Simulation summary

1. bare β-Ga2O3(010), reaction Ga* + CF3COOH(g) → Ga(CF3COO)* + H* (on O) at a top Ga atom (originally bonded to 3 O), 1.37 nm² cell: ωB97M-V//r²SCAN+rVV10 (remark: not checked against measurements; the surface is metastable, as it has a lower form) ligand uptake energy (negative = exothermic) -3.44 eV
2. gas-phase reaction e + AsO(OH) → OH⁺ + AsO + 2e: B2GP-PLYP-D3(BJ)//ωB97X-D3(BJ) (remark: not checked against measurements) Eth (thermochemical, 0 K) 16.81 eV
3. B2 HgCa, r2SCAN lattice parameters and atomic positions: r2SCAN ballistic conductance per unit area across the (001) plane 0.606 ×10¹⁵ S/m², ballistic conductance per unit area across the (110) plane 0.726 ×10¹⁵ S/m², ballistic conductance per unit area across the (111) plane 0.793 ×10¹⁵ S/m²
4. O-site N dopant in amorphous InGaZnO (In/Ga/Zn = 5/1/6), in place of an O atom that was bonded to four Zn atoms at 1.91, 1.93, 1.94 and 1.98 Å: r2SCAN (remark: a learned potential made the glass; not checked against measurements, and a related check on crystals missed; a single hole may be bound too weakly; one site in one model; the holes would rather be in the valence band) defect correlation energy U_eff 0.83 eV
5. Ge, substitutional vanadium, defect conc. 1E20/cm3, q = -1, 2 unpaired e⁻, excl. free-carrier scattering: PBEsol (partly with r²SCAN force constants) + T-matrix and Boltzmann transport (remark: the same calculation in r2SCAN missed its lab check on dopants that give free carriers; leaves out scattering by the defect's spin or reorientation; from a small supercell, whose images affect the defect strongly; the host's gap nearly or wholly closes in this functional) thermal conductivity (lattice part, 200 K) 42.0 W/mK, thermal conductivity (lattice part, 400 K) 23.4 W/mK, thermal conductivity (lattice part, 600 K) 16.1 W/mK
6. isolated neutral Ga–Ge diatomic system, lowest-energy state found, separate α and β spatial orbitals: scalar-relativistic r²SCAN ⟨S²⟩ at 0.25 Å 0.75, ⟨S²⟩ at 0.3 Å 0.75, ⟨S²⟩ at 0.35 Å 0.75, ⟨S²⟩ at 0.4 Å 0.75, ⟨S²⟩ at 0.45 Å 8.75, ⟨S²⟩ at 0.5 Å 0.76
7. alpha-Al2O3 (space group R-3c), interstitial Ir, net spin 0 μB at charge -1 and 1 μB at charge -2: HSE06 (remark: the same atoms are lower as another defect; from an extrapolated curve; such values missed their lab check) relaxation energy in charge state -2, from the equilibrium geometry of charge state -1 2.55 eV
8. surface reaction MoO2F2_ads → MoO2F_ads + F_ads on Mo(110) with 23.2 × 10¹⁴ cm⁻² of preadsorbed B, supercell area of 1.12 nm²: r²SCAN+rVV10//rev-vdW-DF2 (remark: the same calculation in rev-vdW-DF2 missed its lab check on clean surfaces' barriers) energy barrier for the surface reaction from the adsorbed initial state 0.25 eV, ETS relative to the gas-phase reactant -0.22 eV
9. non-crystalline In–Ga–Zn oxide with [In]:[Ga]:[Zn] = 4:1:1, O atom (bonded to 3 In and 1 Zn; 3.90 Å from the defect) at interstitial H (charge -1; as a hydroxyl; nearest metals In at 2.3 Å, Zn at 2.4 Å, In at 2.6 Å, In at 2.7 Å and In at 3.4 Å): LAK on r²SCAN geometries (remark: such values missed their lab check; a learned potential made the glass; it may ionize in a larger cell; metals trap two of the electrons, and in HSE06 such forms are almost never as stable as charge +1; includes a lasting rearrangement of the glass) ¹⁷O quadrupole coupling C_Q (eQV_zz/h) 1.97 MHz
10. splitting of SiIN(CH3)2* into N(CH3)2* and SiI* on the Mo3Si(110) surface with silicon as the outermost layer: rev-vdW-DF2 (remark: not checked against measurements) ΔE of reaction with adsorbates at infinite separation 0.28 eV
11. gas-phase reaction AlMe(NH2)2 → AlMe(NH2) + NH2: a collision-limit estimate on r²SCAN-D4//PBE0-D3(BJ) (remark: not checked against measurements) upper-limit estimate of log10(k∞ / s⁻¹) at T = 200 °C -28.4, upper-limit estimate of log10(k∞ / s⁻¹) at T = 300 °C -20.3, upper-limit estimate of log10(k∞ / s⁻¹) at T = 400 °C -14.6
12. amorphous InGaZnO4 with 6.9 OH/nm², reaction O-AlMeCl* + H2O → O-AlCl(OH)* + CH4 (co-reactant's ligand exchange; following O-H* + AlMe2Cl → O-AlMeCl* + CH4; the grafted Al is bonded to one O and one OH of the surface), 1.16 nm² supercell: ωB97M-V//r²SCAN+rVV10 (remark: not checked against measurements; one patch of a glass that a learned potential made) precursor-state adsorption energy before reaction (negative = bound) -0.91 eV
13. non-crystalline In–Ga–Zn oxide with [In]:[Ga]:[Zn] = 1:1:4, O atom (bonded to 1 In and 3 Zn; 2.84 Å from the defect) at interstitial H (charge -1; as H on metal; nearest metals Zn at 1.7 Å, Zn at 1.8 Å, Zn at 2.2 Å, Zn at 2.7 Å and Zn at 2.9 Å): HSE06 on r²SCAN geometries (remark: such values missed their lab check; a learned potential made the glass; usually not the lowest form at this charge) ¹⁷O quadrupole coupling C_Q (eQV_zz/h) -3.65 MHz
14. non-crystalline In–Ga–Zn oxide with [In]:[Ga]:[Zn] = 2:3:1, H atom (of a hydroxyl; nearest O at 0.974 and 2.10 Å; its O has In at 2.18 Å (which has 6 O), In at 2.35 Å (6 O), In at 2.36 Å (6 O)) at interstitial H (charge +1; as a hydroxyl; nearest metals In at 2.7 Å, In at 2.8 Å, In at 2.9 Å, In at 2.9 Å and In at 3.0 Å): HSE06 on r²SCAN geometries (remark: such values missed their lab check, which had only other elements; a learned potential made the glass) ²H quadrupole coupling constant C_Q 0.274 MHz, EFG asymmetry parameter η 0.07
15. CoSi2 (space group Fm-3m), freestanding 1.23-nm-thick (111)-oriented thin film, 12-atomic-layer slab, Si-terminated on both sides, unrelaxed spacing of 0.77 Å to the subsurface Co layer, ordered O adlayer (8.2 atoms/nm²) on the top surface, T = 300 K, transport along [10-1], projected onto atomic spheres: r2SCAN ballistic conductance projected onto the O adsorbate, normalized to the total 3.9 %, fraction of the ballistic conductance carried by layer 1 from the top (Si) 2.7 %, fraction of the ballistic conductance carried by layer 2 from the top (Co) 19.9 %, fraction of the ballistic conductance carried by layer 3 from the top (Si) 2.8 %, fraction of the ballistic conductance carried by layer 4 from the top (Si) 1.7 %, fraction of the ballistic conductance carried by layer 5 from the top (Co) 16.3 %
16. sublimation 1/2 Al2(C7H13N2)2(Me)4(s) → AlC9H19N2(g) (C7H13N2 has SMILES CC(C)[N-]C1=NCCC1), P21/c molecular crystal with 2 formula units in the primitive unit cell: r²SCAN-D4//rev-vdW-DF2 (remark: the same calculation in rev-vdW-DF2 missed its lab check on differences between like compounds) vibrationless sublimation energy Δ_subE at 0 K 122.6 kJ/mol, ΔH_subl at T = 298 K 115.5 kJ/mol
17. TlLi2 (space group Cmcm), r²SCAN meta-GGA geometry, axes labelled b, c, a from longest to shortest: r2SCAN mean Fermi velocity vF 9.57 ×10⁵ m/s
18. free-standing monolayer h-BN with a four-atom hole (one N and its three neighbours) whose 6 rim atoms are O-substituted, plus one adsorbed Ir atom, initial adsorption site, periodic layer of 68 atoms per supercell: HSE06+rVV10 on r²SCAN+rVV10 geometries ε_HOMO relative to E_vac on the atom's side -4.89 eV, lowest unoccupied level relative to vacuum on the atom side -2.54 eV
19. polar orthorhombic (Pca21) Hf0.5Zr0.5O2 with Al on 6.25% of the cation sites and compensating vacancies on 1.56% of the O sites, clamped to the polar phase's (111) plane at -2% biaxial strain, in its own lowest orientation, one quasi-random Hf15Zr15Al2O63 cell: r²SCAN+rVV10 (remark: the best-oriented polar phase is strongly distorted) effective coordination number (ECN) of O 3.2, average length of bonds to O 2.101 angstrom
20. Nb (space group Im-3m), freestanding 1.97-nm-diameter nanowire oriented along the [111] direction, 48-atom repeat unit: PBEsol on rescaled r²SCAN geometries (remark: this method missed its lab check on elements' work functions) WF 4.35 eV
21. amorphous In-Ga-Zn oxide (In:Ga:Zn = 2:2:1), O atom (of a hydroxyl; neighbours In at 2.15 Å (which has 5 O), In at 2.22 Å (7 O); H at 0.980 Å; 0.98 Å from the defect) at interstitial H (charge -1; as a hydroxyl; nearest metals Zn at 2.4 Å, In at 2.7 Å, In at 2.8 Å, Ga at 2.9 Å and In at 3.1 Å): r²SCAN ΔSCF (remark: a learned potential made the glass; metals trap two of the electrons, and in HSE06 such forms are almost never as stable as charge +1; without the cell's charged background, about 0.2 eV higher per unit of positive charge) core-electron binding energy shift ΔCEBE of O 1s from the O mean in the defect-free film 0.48 eV
22. S substituting for Si at the coincidence interface of tetragonal MoSi2(110) with N-terminated wurtzite AlN(000-1), substituting on the most open Si site, one solute atom per 0.71 nm², matched at 4:9 surface cells, rotated by 0.1°, AlN strained by -2.8% and -3.1%: r2SCAN (remark: not checked against measurements; an idealized interface, with no sites tried inside the AlN) segregation energy relative to a substitutional site in bulk MoSi2 (negative = favorable segregation) -1.42 eV
23. interstitial H in a stack of amorphous Al2O3 between Mo(110) electrodes, 2.7 Å inside the electrode from interface 1, 8.9×10¹³ per cm²: HSE06 (remark: one site in one model) Bader charge on H -0.55 e
24. the aqueous cleavage of the Si-O bond of Si(NH2)2(OH)-OSiH3 (a cluster model of silicon oxynitride) by water, 3 further explicit waters, in pure water, associative path: r²SCAN-D4/SMD//B3LYP-D4 (remark: this method missed its lab check) G(reactant complex) − G(separated reactants) at 25 °C 6.3 kJ/mol, free energy of TS1 with respect to the isolated reactants at 25 °C (Si–O formation with 2 H transfers) 42.4 kJ/mol, ΔG(INT1, adduct) at 25 °C relative to separated reactants -16.8 kJ/mol, ΔG‡(TS2, H transfer) measured from the separated reactants at 25 °C -7.3 kJ/mol, free energy of intermediate 2 (an adduct) with respect to the isolated reactants at 25 °C -12.4 kJ/mol, relative Gibbs energy of TS3 at 25 °C (Si-O bond formation and H transfer, separated reactants = 0) 35.7 kJ/mol